Simulation summary

DFT (r2SCAN) run on BeCu2SiSe4 [I-42m], S substituting for Se, 1 in 16 finished: lattice parameter a = 5.295 angstrom, unit-cell parameter c = 11.13 angstrom, average distance from the impurity site to the 4 nearest atoms = 2.223 angstrom, relative change in volume per atom = -1.050 %
DFT (r2SCAN) run on Au2NiZn2, thin (001)-oriented layer, ≈11-Å-thick layer with the outermost Zn substituted by Li, indices in the ordered crystal's lattice basis finished: calculated band gap = 0.00 eV